{"formula": "Sc6Pd6CuAl16", "sg": "Fm-3m, cubic", "case": "species: N2", "xc": "r²SCAN", "energy release (−ΔE) on reactive uptake of N2 [eV per molecule]": 6.83, "N2 mass uptake (step 1) [%]": 2.3}